Calculated properties

According to r²SCAN, NiCoSb$_4$ [P2/m] has a reflectance (450 nm) of 57 %, a reflectance (550 nm) of 57 %, a reflectance (633 nm) of 57 % and a reflectance (650 nm) of 57 %.

At the r²SCAN level, Ru2NbSn [I4/mmm] shows a reflectance (450 nm) of 61 %, a reflectance (550 nm) of 57 %, a reflectance (633 nm) of 53 % and a reflectance (650 nm) of 53 %.